formula  symmetry  theory  remark  E_form [eV per atom]
VNi₂Pb  P2₁/m  SCAN  doubtful: it includes the strain energy of another functional's geometry  0.14
IrCu₃Al₄  Cmmm  r²SCAN  -  -0.45
Al₇P₃AsSb₃  Imm2  OFR2  doubtful: it includes the strain energy of another functional's geometry  -0.12
La₂Co₂CSi₂  C2/m  PET-OMat-S (machine-learned potential)  -  -0.61
LaPd₄Ga  Cmmm  r²SCAN  -  -0.85
Zr4NiIrGe2Si2  Cm  GGA-PBEsol  -  -0.98
Al2CoCu2  I4/mmm  MACE-MPA-0 (machine-learned potential)  -  -0.37
Ni₃Tl₂SeS  R3m  r²SCAN  -  -0.29
Pt5Cu3  R-3m  MACE-MPA-0 (machine-learned potential)  -  -0.14
CdHgZn2S4  P1  GGA-PBEsol  -  -0.59
Ga₂Se₃S₂  Cm  r²SCAN+rVV10  doubtful: it includes the strain energy of another functional's geometry  -0.44
InAlPAs  P3m1  RPA@r²SCAN  -  -0.47
Cd₂Ta₃O₈  C2/m  GGA-PBEsol  -  -2.15
Ir₅Co₇  P3m1  HSE  not the ground state; doubtful: it includes the strain energy of another functional's geometry  -0.04
Ni₂CuSn  Amm2  SevenNet-0 (machine-learned potential)  -  -0.15
C₂₈H₁₀F₈S₄  P2₁/c  MS-B86bl  doubtful: it includes the strain energy of another functional's geometry  -0.22
ZrTi₆Sn₄  R3̄m  PET-MAD-S 1.6 (machine-learned potential)  -  -0.45
ZnIn₂SnAs₄  I4̄2m  HSE  -  -0.32
Mg₂Al  P2₁/m  DFT-LDA  doubtful: it includes the strain energy of another functional's geometry  0.03
Sc2TlSe  R3m  rSCAN  doubtful: it includes the strain energy of another functional's geometry  -1.05
PbWSSe3  Pm  rVV10  -  -0.28
NaYSn2O6  P4/mmm  SevenNet-l3i5+D3(BJ) (machine-learned potential)  -  -2.09
Ga₄AlN₂As₃  R3m  GGA-PBEsol  -  -0.20
ZnSnO3  Amm2  r²SCAN  -  -1.47
MnAuIn  I4mm  PET-OMat-S (machine-learned potential)  -  0.00
FeCdGa₅  Ama2  DFT-LDA  doubtful: it includes the strain energy of another functional's geometry  -0.02
Ru₄CuAl₃  R3̄m  r²SCAN  -  -0.42
IrPt3  P4/nmm  r²SCAN  doubtful: it includes the strain energy of another functional's geometry  0.02
Mg₄LaIn₃  P4/mmm  r²SCAN+SOC  -  -0.32
Ru₄IrPdGe₂  P4̄m2  HSE  -  -0.11
Sc5Ag4Zn  P4/mmm  optB86b-vdW  -  -0.32
WMo2TaSe8  P3m1  rVV10  -  -0.59